First-principles data

bare Cu(111) versus amorphous SiO2 with 4.1 OH per nm², initial uptake of bis(cyclopentadienyl)cobalt after the inhibitor bis(dimethylamino)dimethylsilane (100 Pa; a full layer wherever it stays), precursor at 10 Pa
functional: transition-state theory on r2SCAN+rVV10 (no better than guessing on published processes)
remark: this method missed its lab check on sticking probabilities; first steps on ideal surfaces, not a film's selectivity; one patch of a glass that a learned potential made; the slab has a lower form; this approach missed its lab check on selectivity; uptake on Cu(111) may be too high; uptake on SiO2 may be too high
log10 of the uptake rate on Cu(111) over that on SiO2 (150 °C): 23.9
log10 of the uptake rate on Cu(111) over that on SiO2 (250 °C): 19.2
log10 of the uptake rate on Cu(111) over that on SiO2 (350 °C): 16.1